bare Ru(0001), dicarbonyl(cyclopentadienyl)cobalt adsorbed on a full inhibitor layer of aniline (bound by aniline → C6H6N* + ½ H2; 1.9 per nm²), less one molecule per cell,, 1.57 nm² cell, gas at 10 Pa; transition-state theory on optB88-vdW//r2SCAN+rVV10 (remark: not checked against measurements; with estimated vibrations); log10 of the equilibrium fractional coverage by the intact molecule, ignoring reactions (250 °C) 0.0
AlN(0001) with θ(NH2) = 0.75 and θ(NH3) = 0.25 per top-layer Al atom, tetrakis(ethylmethylamido)hafnium adsorbed, 1.00 nm² supercell, gas pressure 10 Pa; transition-state theory on r2SCAN+rVV10 (remark: not checked against measurements; crowded by its periodic images; the polar slab has an unscreened field); log10 of the equilibrium fractional coverage by the intact molecule, ignoring reactions (250 °C) -7.2
Mo(110) (clean surface), tricarbonyl(cycloheptatriene)molybdenum adsorbed on a full inhibitor layer of butanal (bound by butanal → C4H7O* + ½ H2; 5.9 per nm²), 1.54 nm² supercell, gas pressure 10 Pa; transition-state theory on optB88-vdW//r2SCAN+rVV10 (remark: not checked against measurements; with estimated vibrations); log10 of the equilibrium fractional coverage by the intact molecule, ignoring reactions (250 °C) -8.0
a-SiO2 (4.1 OH/nm²), (1-ethyl-1,4-cyclohexadiene)(ethylbenzene)ruthenium adsorbed on a full inhibitor layer of bis(dimethylamino)dimethylsilane (bound by SiMe2(NMe2)2 + H* → SiC4H12N* + C2H7N; 2.1 per nm²), less one molecule per cell,, 1.45 nm² supercell, gas pressure 10 Pa; transition-state theory on optB88-vdW//r2SCAN+rVV10 (remark: not checked against measurements; one patch of a glass that a learned potential made; the reference layer relaxed to a lower form; the slab has a lower form; with estimated vibrations); log10 of the equilibrium fractional coverage by the intact molecule, ignoring reactions (250 °C) -2.4
a-Si3N4 surface bearing 4.3 NH2 groups and 4.3 NH groups per nm², SiHCl3 adsorbed, 1.16 nm² supercell, gas pressure 10 Pa; transition-state theory on HSE06-D3(BJ)//r2SCAN+rVV10 (remark: not checked against measurements; includes a surface proton's move; one patch of a glass that a learned potential made; the slab has a lower form); log10 of the equilibrium fractional coverage by the intact molecule, ignoring reactions (250 °C) -3.8
a-TiO2 (4.1 OH/nm²), dichlorobis(cyclopentadienyl)hafnium adsorbed, 1.46 nm² supercell, gas pressure 10 Pa; transition-state theory on rev-vdW-DF2//r2SCAN+rVV10 (remark: not checked against measurements; one patch of a glass that a learned potential made); log10 of the equilibrium fractional coverage by the intact molecule, ignoring reactions (250 °C) -4.7
W(110) (clean surface), MoCl5 adsorbed on a full inhibitor layer of trimethylamine (bound by NMe3 → C3H8N* + ½ H2; 3.4 per nm²), less one molecule per cell,, 1.48 nm² supercell, gas pressure 10 Pa; transition-state theory on rev-vdW-DF2//r2SCAN+rVV10 (remark: not checked against measurements; with estimated vibrations); log10 of the equilibrium fractional coverage by the intact molecule, ignoring reactions (400 °C) 0.0
a-InGaZnO4 (6.9 OH/nm²), HfCl4 adsorbed on a full inhibitor layer of (dimethylamino)trimethylsilane (bound by SiMe3(NMe2) + H* → SiC3H9* + C2H7N; 3.4 per nm²), less one molecule per cell,, 1.16 nm² supercell, gas pressure 10 Pa; transition-state theory on ωB97M-V//r2SCAN+rVV10 (remark: not checked against measurements; it binds more strongly between the inhibitors; one patch of a glass that a learned potential made; the slab has a lower form; with estimated vibrations); log10 of the equilibrium fractional coverage by the intact molecule, ignoring reactions (250 °C) -8.0
a-HfO2 (6.7 OH/nm²), H2O adsorbed on a full inhibitor layer of acetylacetone (enol) (bound by Hacac + OH* → C5H7O2* + H2O; 3.3 per nm²), 1.19 nm² supercell, gas pressure 10 Pa; transition-state theory on rev-vdW-DF2//r2SCAN+rVV10 (remark: r2SCAN+rVV10 missed its lab check on layers' densities and losses; one patch of a glass that a learned potential made); log10 of the equilibrium fractional coverage by the intact molecule, ignoring reactions (250 °C) -4.7
clean TiN(100), HfCl4 adsorbed on a full inhibitor layer of trimethoxy(propyl)silane (bound by Si(nPr)(OMe)3 → SiC5H13O2* + CH3O*; 1.7 per nm²), 1.78 nm² supercell, gas pressure 10 Pa; transition-state theory on r2SCAN+rVV10 (remark: not checked against measurements; its electronic state is in doubt; with estimated vibrations); log10 of the equilibrium fractional coverage by the intact molecule, ignoring reactions (250 °C) -8.2
amorphous WO3 with 4.1 OH per nm² (a model of tungsten's native oxide), HfI4 adsorbed, 1.46 nm² cell, gas at 10 Pa; transition-state theory on rev-vdW-DF2//r2SCAN+rVV10 (remark: not checked against measurements; one patch of a glass that a learned potential made); log10 of the equilibrium fractional coverage by the intact molecule, ignoring reactions (250 °C) -4.5
Cu(111) (clean surface), (cyclopentadienyl)tris(dimethylamido)hafnium adsorbed, 0.88 nm² supercell, gas pressure 10 Pa; transition-state theory on optB88-vdW//r2SCAN+rVV10 (remark: not checked against measurements; crowded by its periodic images); log10 of the equilibrium fractional coverage by the intact molecule, ignoring reactions (250 °C) -8.2